Calculated properties

LAK predicts that Zr4InCdC2 in P-6m2 (remark: doubtful: it includes the strain energy of another functional's geometry) has a formation enthalpy of -0.69 eV per atom.
r2SCAN gives TaPd3Rh5 in Imm2 a formation enthalpy of -0.23 eV per atom.
In experiments on CoSi2 (CaF2 type, Fm-3m), the formation enthalpy is -23.6 kcal/mol (298 K). r2SCAN gives cobalt disilicide in Pnnm a formation enthalpy of -0.09 eV per atom.
optPBE-vdW gives Zr2NbMoS8 in Imm2 (remark: doubtful: it includes the strain energy of another functional's geometry) a formation enthalpy of -1.27 eV per atom.
HSE06 gives Mo2Ru7Co in P3m1 (remark: doubtful) a formation enthalpy of 0.09 eV per atom.
r2SCAN predicts that NiCo2Ge2 in P4/mbm has a formation enthalpy of 0.02 eV per atom.
r²SCAN+rVV10 predicts that C2H8CdI2N4Se2 in P21/c (remark: doubtful: it includes the strain energy of another functional's geometry) has a formation enthalpy of -0.36 eV per atom.
PBEsol predicts that CsPbBr3 in R-3c has a formation enthalpy of -1.42 eV per atom.
r2SCAN predicts that CoCu2 in P-3m1 has a formation enthalpy of 0.09 eV per atom.
optB88-vdW gives Y2AlInN4 in Cmmm (remark: doubtful: it includes the strain energy of another functional's geometry) a formation enthalpy of -1.29 eV per atom.
N12 predicts that MoPO5 in C2/c has a formation enthalpy of -2.08 eV per atom.
vdW-DF3-opt1 gives Ta5C3Sb2 in R-3m (remark: doubtful: it includes the strain energy of another functional's geometry) a formation enthalpy of -0.39 eV per atom.
PBEsol gives NaAuSe in Cmme a formation enthalpy of -0.55 eV per atom.
r2SCAN gives W2CrMn in Fm-3m a formation enthalpy of 0.22 eV per atom.
HSE06 gives InAlPSb in P3m1 (remark: doubtful: it includes the strain energy of another functional's geometry) a formation enthalpy of -0.24 eV per atom.
LAK gives TaAg8 in I4/mmm (remark: doubtful: it includes the strain energy of another functional's geometry) a formation enthalpy of 0.31 eV per atom.
LDA gives BiPbF7 in P-1 (remark: doubtful: it includes the strain energy of another functional's geometry) a formation enthalpy of -2.05 eV per atom.
PBEsol gives Pb6CdS7 in I4/mmm a formation enthalpy of -0.55 eV per atom.
PBEsol predicts that BaAu4Sb2 in R-3m has a formation enthalpy of -0.36 eV per atom.
HSE06+D3(BJ) predicts that HfZrS3Se in Pm has a formation enthalpy of -1.77 eV per atom.
PBEsol gives BaTl4Sb2 in C2/m a formation enthalpy of -0.24 eV per atom.
MS-PBEl gives LaFeSi3 in I4mm a formation enthalpy of -0.47 eV per atom.
PBEsol predicts that InBiS2 in C2/c has a formation enthalpy of -0.41 eV per atom.
HSE06 predicts that Sc4In3N7 in I4/mmm (I4/mmm-type order, 19% pairs of dissimilar atoms) has a formation enthalpy of -1.10 eV per atom.